First-principles data

formula, symmetry, theory, result
C16H19N2Sb, P-1, r2SCAN+rVV10, mean N Bader volume 14.3 Å^3; mean H Bader volume 6.7 Å^3; mean C Bader volume 10.2 Å^3; mean Sb Bader volume 25.9 Å^3
mercury plutonium ruthenium oxide HgPuRuO6, C2/c, r2SCAN+U, mean Hg Bader volume 19.4 Å^3; mean Pu Bader volume 15.2 Å^3; mean Ru Bader volume 10.0 Å^3; mean O Bader volume 13.5 Å^3
C4H14F2N2O10P2U2, P-1, r2SCAN+rVV10, mean N Bader volume 10.6 Å^3; mean H Bader volume 5.3 Å^3; mean U Bader volume 14.3 Å^3; mean C Bader volume 7.9 Å^3; mean P Bader volume 3.6 Å^3; mean O Bader volume 16.7 Å^3
Sc3RuZn2, P4/mmm, r2SCAN, mean Sc Bader volume 11.4 Å^3; mean Ru Bader volume 25.0 Å^3; mean Zn Bader volume 23.7 Å^3
Pd3Ag13 intermetallic, Amm2, r2SCAN, mean Pd Bader volume 17.3 Å^3; mean Ag Bader volume 16.6 Å^3
copper aluminum germanide Cu6AlGe, Pmm2, r2SCAN, mean Cu Bader volume 12.6 Å^3; mean Al Bader volume 7.5 Å^3; mean Ge Bader volume 14.6 Å^3
bismuth molybdenum sulfide BiMoS, C2/m, r2SCAN+rVV10, mean Bi Bader volume 29.5 Å^3; mean Mo Bader volume 14.8 Å^3; mean S Bader volume 21.5 Å^3
CaY2Zn9, R-3m, r2SCAN, mean Ca Bader volume 14.3 Å^3; mean Y Bader volume 16.8 Å^3; mean Zn Bader volume 18.7 Å^3
scandium bismuth antimonide Sc4BiSb3, I4/mmm, r2SCAN+rVV10, mean Sc Bader volume 12.3 Å^3; mean Bi Bader volume 39.1 Å^3; mean Sb Bader volume 38.7 Å^3
Y3AgAu intermetallic, Cmcm, r2SCAN, mean Y Bader volume 20.3 Å^3; mean Ag Bader volume 29.9 Å^3; mean Au Bader volume 34.2 Å^3
platinum zinc germanide Pt12Zn3Ge, P4/mmm, r2SCAN, mean Pt Bader volume 16.4 Å^3; mean Zn Bader volume 9.7 Å^3; mean Ge Bader volume 11.8 Å^3
Tl2UF7, C2/c, r2SCAN+U, mean Tl Bader volume 30.6 Å^3; mean U Bader volume 14.2 Å^3; mean F Bader volume 14.9 Å^3
C12H20N12Na2NiO18, P-1, r2SCAN+rVV10, mean Na Bader volume 8.5 Å^3; mean Ni Bader volume 11.6 Å^3; mean C Bader volume 3.8 Å^3; mean O Bader volume 17.5 Å^3; mean N Bader volume 12.6 Å^3; mean H Bader volume 2.0 Å^3
LiO4PPb, Pna21, r2SCAN, mean Li Bader volume 3.0 Å^3; mean Pb Bader volume 22.7 Å^3; mean P Bader volume 2.8 Å^3; mean O Bader volume 15.9 Å^3
Ba2ZnGa3Al4 intermetallic, P-4m2, r2SCAN, mean Ba Bader volume 26.1 Å^3; mean Zn Bader volume 22.5 Å^3; mean Ga Bader volume 28.3 Å^3; mean Al Bader volume 16.4 Å^3
double perovskite strontium aluminum tantalate, Fm-3m, r2SCAN, mean Sr Bader volume 15.3 Å^3; mean Al Bader volume 3.2 Å^3; mean Ta Bader volume 8.7 Å^3; mean O Bader volume 12.6 Å^3
nickel thiophosphate (NiPS3), R-3, r2SCAN+rVV10, mean Ni Bader volume 10.5 Å^3; mean P Bader volume 11.2 Å^3; mean S Bader volume 23.6 Å^3
La2AgIn2 intermetallic, C2/m, r2SCAN, mean La Bader volume 26.5 Å^3; mean Ag Bader volume 26.9 Å^3; mean In Bader volume 32.8 Å^3
Nb2Ni3Ga, Fmmm, r2SCAN, mean Nb Bader volume 13.6 Å^3; mean Ni Bader volume 13.1 Å^3; mean Ga Bader volume 13.5 Å^3
hafnium aluminum carbide Hf4Al3C6, P63/mmc, r2SCAN, mean Hf Bader volume 11.3 Å^3; mean Al Bader volume 4.1 Å^3; mean C Bader volume 16.4 Å^3
chromium gold gallium carbide Cr4AuGaC2, P-6m2, r2SCAN, mean Cr Bader volume 9.6 Å^3; mean Au Bader volume 20.8 Å^3; mean Ga Bader volume 18.0 Å^3; mean C Bader volume 10.2 Å^3
lanthanum magnesium nitride La3MgN, Pmmm, r2SCAN+rVV10, mean La Bader volume 29.3 Å^3; mean Mg Bader volume 36.0 Å^3; mean N Bader volume 14.8 Å^3
strontium iron germanide SrFe6Ge6, P6/mmm, r2SCAN, mean Sr Bader volume 15.1 Å^3; mean Fe Bader volume 12.2 Å^3; mean Ge Bader volume 17.2 Å^3
KO12P4Sm, C2/c, r2SCAN, mean K Bader volume 20.8 Å^3; mean Sm Bader volume 14.8 Å^3; mean P Bader volume 2.9 Å^3; mean O Bader volume 16.1 Å^3